Simulation summary

YFeSi (P4/nmm) was studied in r2SCAN, where its average DOS within approximately ±0.2 eV of the Fermi level equals 0.761 states/eV per atom.

cubic Zr (Fm-3m) was studied in PBEsol, where its average DOS within approximately ±0.2 eV of the Fermi level equals 1.426 states/eV per atom and its average band velocity magnitude at EF equals 5.069 10⁵ m/s.

the hexagonal In3PdCa3Ge2(10-10) surface (P-62m) (6.3 Å film) was studied in r²SCAN+SOC, where its average DOS within approximately ±0.2 eV of the Fermi level equals 0.816 states/eV per atom.

the tetragonal Ti2Ge(001) surface (P4/nmm) (14.2 Å film) was studied in HSE06, where its average DOS within approximately ±0.2 eV of the Fermi level equals 0.492 states/eV per atom.

the cubic RuCaBa2O6(110) surface (Fm-3m) (11.7 Å film) was studied in r2SCAN (remark: not the ground state), where its average DOS within approximately ±0.2 eV of the Fermi level equals 0.302 states/eV per atom, its spin polarisation near the Fermi level equals 100 % and its highest spin moment of any atom equals 1.533 μB.

monoclinic Ag2RhSr4 (C2/m) was studied in HSE12, where its average DOS within approximately ±0.2 eV of the Fermi level equals 0.480 states/eV per atom.

the tetragonal AlRu3Ta2(110) surface (P4/mmm) (8.8 Å film) was studied in r2SCAN (remark: doubtful), where its average DOS within approximately ±0.2 eV of the Fermi level equals 0.449 states/eV per atom.

the monoclinic Al2Fe8Si(001) surface (C2/m) (5.3 Å film) was studied in N12, where its average DOS within approximately ±0.2 eV of the Fermi level equals 0.938 states/eV per atom, its spin polarisation near the Fermi level equals -40.37 % and its highest spin moment of any atom equals 2.563 μB.

Within HSE06, tetragonal AgZr2Sc2 (I4/mmm) is found to have an average DOS within approximately ±0.2 eV of the Fermi level of 1.177 states/eV per atom.

The (100) surface of Zr3TiN4 (I4/mmm) (4.5 Å film) was studied in LDA (remark: doubtful), where its average DOS within approximately ±0.2 eV of the Fermi level equals 0.502 states/eV per atom.

the rhombohedral Sc2AsSe(11-20) surface (R-3m) (5.7 Å film) was studied in r2SCAN, where its average DOS within approximately ±0.2 eV of the Fermi level equals 0.445 states/eV per atom.

Within HSE06, the (001) surface of Mg4Co (C2/c) (11.7 Å film) is found to have an average DOS within approximately ±0.2 eV of the Fermi level of 0.337 states/eV per atom, a spin polarisation near the Fermi level of 13.76 % and a highest spin moment of any atom of 1.777 μB.